Computed values

crystal & symmetry & method & result \\
\hline
Rb2CaPbF6 & #225 & r2SCAN shifted to the HSE06 gap + spin-orbit coupling & direct-transition absorption onset at α = 10 × 10⁴ cm⁻¹ 5.77 eV; 589 nm absorption coefficient due to k-conserving transitions 0.00 per μm; ideal solar cell efficiency for a 0.5 μm thick absorber with direct absorption only 0.0 % \\
Mn3Ti3Te2O16 & #8 & r2SCAN+U & net μ_spin (SOC) 5.00 μB per formula unit \\